{"formula": "Zr2NbCN2", "sg": "P-3m1", "xc": "PET-OMat-S (machine-learned potential)", "Voigt–Reuss–Hill shear modulus [GPa]": 149.2, "aggregate Young's modulus Y (VRH) [GPa]": 372.6, "elastic modulus C11 [GPa]": 438.9, "elastic modulus C12 [GPa]": 143.4, "elastic modulus C13 [GPa]": 165.1, "elastic modulus C33 [GPa]": 400.7}